Calculated properties

Mg$_{5}$Ni$_{2}$Y$_{4}$ in P2/m by DFT-r2SCAN -> shear modulus 17.2 GPa, Young's modulus 45.7 GPa, Poisson ratio 0.33, density 3.67 g/cm³, hydrostatic bulk modulus 45.3 GPa, universal anisotropy index 1.2
AuErIn in P$\bar{6}$2m by DFT-r2SCAN -> shear modulus 42.2 GPa, Young's modulus 111 GPa, Poisson ratio 0.31, density 12 g/cm³, hydrostatic bulk modulus 95.6 GPa, universal anisotropy index 2.3
O$_{12}$TeY$_{6}$ in R$\bar{3}$ by DFT-r2SCAN -> shear modulus 75.8 GPa, Young's modulus 195 GPa, Poisson ratio 0.29, density 5.49 g/cm³, hydrostatic bulk modulus 154 GPa, universal anisotropy index 0.09
Co2Ni8Pt in C2/m by DFT-r2SCAN -> shear modulus 101 GPa, Young's modulus 263 GPa, Poisson ratio 0.30, density 10.7 g/cm³, hydrostatic bulk modulus 224 GPa, universal anisotropy index 1.1